[r2SCAN+rVV10 with HSE06 band edges] BeO(0001)A on a rhombohedral LaAlO3(0001) substrate: barrier height for holes going from BeO to LaAlO3 = 0.461 eV, barrier height for electrons going from LaAlO3 to BeO = 4.81 eV
[r2SCAN+rVV10 with HSE06 band edges] P4/nmm BaHCl(001) on F-43m AlAs(110): barrier height for holes going from BaHCl to AlAs = -1.65 eV, barrier height for electrons going from AlAs to BaHCl = 0.808 eV
[r2SCAN+rVV10 with HSE06 band edges] BiOCl(001) on a GaP(100) substrate: barrier height for holes going from BiOCl to GaP = -3.18 eV, barrier height for electrons going from GaP to BiOCl = -2.03 eV
[r2SCAN+rVV10 with HSE06 band edges] LiF(100) on a LaCuOSe(102) substrate: barrier height for holes going from LiF to LaCuOSe = -5.38 eV, barrier height for electrons going from LaCuOSe to LiF = 3.85 eV
[r2SCAN+rVV10 with HSE06 band edges] CaS(100) on a CuScO2(11-20) substrate: barrier height for holes going from CaS to CuScO2 = 0.133 eV, barrier height for electrons going from CuScO2 to CaS = -0.124 eV
[r2SCAN+rVV10 with HSE06 band edges] AgLaOS(001) on an orthorhombic BaTiO3(100) substrate: barrier height for holes going from AgLaOS to BaTiO3 = 1.48 eV, barrier height for electrons going from BaTiO3 to AgLaOS = 0.358 eV
[r2SCAN+rVV10 with HSE06 band edges] NaCl(100) on a PrSF(001) substrate, lattice match 2 (remark: 4f levels left out): barrier height for holes going from NaCl to PrSF = -1.29 eV, barrier height for electrons going from PrSF to NaCl = 3.31 eV
[r2SCAN+rVV10 with HSE06 band edges] NaF(100) on a CdTe(100) substrate: barrier height for holes going from NaF to CdTe = -4.54 eV, barrier height for electrons going from CdTe to NaF = 3.00 eV
[r2SCAN+rVV10 with HSE06 band edges] MgBr2(0001) on a BAs(110) substrate: barrier height for holes going from MgBr2 to BAs = -2.58 eV, barrier height for electrons going from BAs to MgBr2 = 1.13 eV
[r2SCAN+rVV10 with HSE06 band edges] P3221 SiO2(10-10) on Fm-3m CaF2(110): barrier height for holes going from SiO2 to CaF2 = 2.23 eV, barrier height for electrons going from CaF2 to SiO2 = 0.606 eV
[r2SCAN+rVV10 with HSE06 band edges] TiS3(001) on an InTaO4(010) substrate: barrier height for holes going from TiS3 to InTaO4 = 1.64 eV, barrier height for electrons going from InTaO4 to TiS3 = -2.64 eV
[r2SCAN+rVV10 with HSE06 band edges] P41212 SiO2(001) on R-3m Bi2Se3(0001): barrier height for holes going from SiO2 to Bi2Se3 = -3.18 eV, barrier height for electrons going from Bi2Se3 to SiO2 = 4.16 eV
[r2SCAN+rVV10 with HSE06 band edges] BiOCl(001) on a Sm2O2S(01-11) substrate (remark: 4f levels left out): barrier height for holes going from BiOCl to Sm2O2S = -2.52 eV, barrier height for electrons going from Sm2O2S to BiOCl = -3.09 eV
[r2SCAN+rVV10 with HSE06 band edges] R-3m CuAlO2(01-12) on Pbam PbZrO3(001): barrier height for holes going from CuAlO2 to PbZrO3 = 1.47 eV, barrier height for electrons going from PbZrO3 to CuAlO2 = 1.44 eV
[r2SCAN+rVV10 with HSE06 band edges] AlGaN2(010) [wurtzite (10-10)] on an AlN(10-10) substrate: barrier height for holes going from AlGaN2 to AlN = 0.377 eV, barrier height for electrons going from AlN to AlGaN2 = -0.879 eV
[r2SCAN+rVV10 with HSE06 band edges] hexagonal BN(0001) on an AlF3(10-11) substrate: barrier height for holes going from BN to AlF3 = 7.44 eV, barrier height for electrons going from AlF3 to BN = 2.21 eV
[r2SCAN+rVV10 with HSE06 band edges] P63/mmc MoS2(0001) on R-3 SbI3(01-12): barrier height for holes going from MoS2 to SbI3 = 0.506 eV, barrier height for electrons going from SbI3 to MoS2 = -0.237 eV
[r2SCAN+rVV10 with HSE06 band edges] SrCl2(111) on a Si(111) substrate: barrier height for holes going from SrCl2 to Si = -3.64 eV, barrier height for electrons going from Si to SrCl2 = 1.89 eV
[r2SCAN+rVV10 with HSE06 band edges] Fm-3m YN(100) on I-42m Zr3GeO8(001): barrier height for holes going from YN to Zr3GeO8 = 2.43 eV, barrier height for electrons going from Zr3GeO8 to YN = -2.22 eV
[r2SCAN+rVV10 with HSE06 band edges] BaF2(110) on a RuSb2(010) substrate, lattice match 2: barrier height for holes going from BaF2 to RuSb2 = -4.66 eV, barrier height for electrons going from RuSb2 to BaF2 = 3.65 eV
[r2SCAN+rVV10 with HSE06 band edges] CaWO4(112) on a hexagonal CdSe(10-10) substrate, lattice match 2: barrier height for holes going from CaWO4 to CdSe = -2.85 eV, barrier height for electrons going from CdSe to CaWO4 = 1.27 eV
[r2SCAN+rVV10 with HSE06 band edges] ferroelectric orthorhombic HfO2(110) on a KPrS2(10-14) substrate (remark: 4f levels left out): barrier height for holes going from HfO2 to KPrS2 = -2.01 eV, barrier height for electrons going from KPrS2 to HfO2 = 0.950 eV
[r2SCAN+rVV10 with HSE06 band edges] RbI(100) on a Rb2S3(100) substrate: barrier height for holes going from RbI to Rb2S3 = -1.35 eV, barrier height for electrons going from Rb2S3 to RbI = 0.861 eV
[r2SCAN+rVV10 with HSE06 band edges] GdGaO3(110) on a hexagonal MoS2(0001) substrate (remark: 4f levels left out): barrier height for holes going from GdGaO3 to MoS2 = -2.17 eV, barrier height for electrons going from MoS2 to GdGaO3 = 2.21 eV